{"compound": "Fe2VO5", "space_group": "C2/c, No. 15", "method": "r2SCAN+U", "FM stabilisation energy against the most favourable competing order [meV per magnetic atom]": -71.3}
{"compound": "YFe2AlC", "space_group": "Cmcm, No. 63", "method": "r²SCAN", "B_0 [GPa]": 122}
{"compound": "FeGeTe3", "space_group": "Cc, No. 9", "method": "r2SCAN+rVV10", "maximum magnetic moment on an individual atom [Bohr magnetons]": 3.19, "J_s [T]": 0.00, "FM stabilisation energy against the most favourable competing order [meV per magnetic atom]": -119}
{"compound": "Mn2Ga", "space_group": "P63/mmc", "method": "r²SCAN", "B_0 [GPa]": 80}
{"compound": "InTaS4", "space_group": "P21/c", "method": "r2SCAN+rVV10", "density ρ [g/cm3]": 5.46, "formation energy with respect to competing phases [meV/atom]": 38, "cohesive energy of the solid [eV/atom]": 4.79}
{"compound": "Li4CrSi5N10", "space_group": "Cm, No. 8", "method": "r²SCAN", "net magnetization [μ_B/atom]": 0.00}
{"compound": "V2O5", "space_group": "C2/m", "system": "element: Li", "method": "r²SCAN", "Li insertion capacity [mAh/g]": 72}
{"compound": "Zn3InN3", "space_group": "I4/mmm, No. 139", "method": "r²SCAN", "density ρ [g/cm3]": 6.81, "formation energy with respect to competing phases [meV/atom]": 236, "cohesive energy of the solid [eV/atom]": 2.84, "Fermi-level density of states [per eV per atom]": 0.06}
{"compound": "Mn22SnB6", "space_group": "Fm-3m, No. 225", "method": "r²SCAN", "enthalpy of formation [eV/atom]": -0.14}
{"compound": "Ru2Cu4Si", "space_group": "I4/mmm", "method": "r²SCAN", "density ρ [g/cm3]": 9.49, "formation energy with respect to competing phases [meV/atom]": 100, "cohesive energy of the solid [eV/atom]": 4.78, "Fermi-level density of states [per eV per atom]": 0.65}
{"compound": "beta-Ca3N2", "method": "r²SCAN", "ion-clamped dielectric constant (r²SCAN)": 6.01}
{"compound": "Zn2NI", "space_group": "Pnma, No. 62", "method": "HSE", "theoretical E_g (direct) [eV]": 3.05}